First-principles data

short-circuited stack of SrO-terminated SrRuO3(001) bottom electrode, tetragonal P4mm PbTiO3 (001) film and Pd(001) top electrode, 17 cation planes thick, ending in TiO2, cubic perovskite SrRuO3 and fcc Pd strained to fit the film, abrupt single-domain model, at the bottom electrode by spin-polarized r2SCAN+rVV10 on geometries relaxed without spin (remark: the same calculation in r2SCAN+rVV10 missed its lab check; sensitive to spin; a band edge is near the Fermi level in r2SCAN+rVV10, so carriers may spill into the film; carriers spilled into the film in r2SCAN+rVV10, so barriers and fields reflect a pinned band edge, not the interface; includes any change in the interface's bonding) → change in electron Schottky barrier height on polarization reversal (P away from minus toward the electrode) 1.67 eV
reaction Ru(CH2CHCHCH2)(PhEt)* → Ru(CH2CHCHCH)(PhEt)* + H* on Ru(10-11), PhEt: ethylbenzene by optB88-vdW//rev-vdW-DF2 (remark: the same calculation in rev-vdW-DF2 missed its lab check) → transition-state energy relative to the gas-phase reactant -4.45 eV
In-Zn-O in the amorphous phase (In:Zn at. ratio 2:1), O atom (bonded to 3 In and 1 Zn; 3.86 Å from the defect) at interstitial H (charge -1; as H on metal; nearest metals In at 1.8 Å, In at 1.8 Å, In at 3.2 Å, In at 3.5 Å and In at 3.6 Å) by r2SCAN meta-GGA (remark: not checked against measurements; a learned potential made the glass; usually not the lowest form at this charge; includes a lasting rearrangement of the glass; without the cell's charged background, about 0.2 eV higher per unit of positive charge; with the core hole its sign may differ) → initial-state contribution to the O 1s binding energy shift from the average over O atoms in the defect-free film -0.06 eV, initial-state O 1s core-level binding energy shift relative to the same atom in the defect-free structure -0.46 eV
Ga-Zn-O in the amorphous phase (Ga:Zn at. ratio 2:1), O atom (bonded to 2 Ga and 1 Zn; 3.54 Å from the defect) at an O vacancy holding one H (charge +1; as H on metal; the missing O was bonded to 2 Ga and 1 Zn; nearest metals Ga at 1.7 Å, Zn at 3.0 Å, Ga at 3.0 Å, Ga at 3.2 Å and Ga at 3.5 Å) by HSE06 on r2SCAN geometries (remark: such values missed their lab check; a learned potential made the glass; includes a lasting rearrangement of the glass) → ¹⁷O quadrupolar coupling constant C_Q 5.54 MHz